Q: What does PBEsol on HSE06 geometries give for a complex of substitutional Mg on the Si site and substitutional Mg on the Si site in 4H-SiC (4H polytype, charge +1, spin 5/2, on the hexagonal site of Si and the quasi-cubic site of Si, about Cs symmetry, nucleus: C with 3 Si at 1.84 to 1.86 Å and 1 Mg at 2.11 Å, 3.46 Å from the atom with the most spin, mean of 2 alike) (remark: not a gapped ground state in this method)?
A: The isotropic ¹³C hyperfine coupling a is 4.74 MHz, the axial ¹³C hyperfine coupling b (A∥ = a + 2b) is 6.41 MHz and the net spin on the atom (in its Voronoi cell) is 0.358 electrons.